Computed values

Q: What does PBEsol ΔSCF on r2SCAN+rVV10 geometries give for a surface Zr atom (bonded to 5 O, and to 2 F of the adsorbate; 0.8 Å below the adsorbate-free surface's top heavy atom) beside reacted ClF3 (split into ClF (on O and Zr) and 2 × F (on Zr)) on bare monoclinic ZrO2(-111) (coverage 0.75 per nm²) (remark: its lab check passed, but had no case like this; its calibration, in a metal, may not carry over; other products may be lower; less sure for a transition metal in a compound)?
A: The Zr 3d5/2 XPS binding energy referred to the vacuum level of the surface before adsorption and calibrated to a single measured peak is 186.62 eV.